{"formula": "amorphous InGaZnO_x (In/Ga/Zn molar ratio 2/1/3)", "case": "In atom (bonded to 5 O; 3.95 Å from the defect) at an O vacancy (charge +2; the missing O was bonded to 3 In and 1 Zn; nearest metals In at 2.3 Å, In at 2.3 Å, In at 2.4 Å, Zn at 2.8 Å and Zn at 3.3 Å)", "xc": "r²SCAN", "remark": "such values missed their lab check, which had only other elements; a learned potential made the glass", "QCC C_Q for In-115 [MHz]": 161, "EFG asymmetry parameter η": 0.33}
{"formula": "amorphous In-Ga oxide (In:Ga = 1:5)", "case": "In atom (bonded to 5 O at 2.05 to 2.19 Å), defect-free, quenched sample 5", "xc": "r2SCAN with semicore states", "remark": "such values missed their lab check, which had only other elements; a learned potential made the glass", "QCC C_Q for In-115 [MHz]": 153}